Compound  Space group  System  Method  Remark  Result
WMoTe4  P-6m2  -  optB88-vdW  -  bulk modulus B_0 37 GPa
vacancy-ordered double perovskite Cs2SnCl6  -  [001] axis strained uniaxially by +0.8%  r²SCAN+D3(BJ)  doubtful  harmonic mean of the directional hole effective masses 1.708 m_e
FeNi2ZnAl2  Pm  +2% uniaxial strain along [001]  PET-OMat-S (machine-learned potential)  -  volume per atom 12 Å³ per atom
Hf3SnO8  P4/mmm  -  GLLB-SC  -  harmonic mean of the directional hole effective masses 0.865 m_e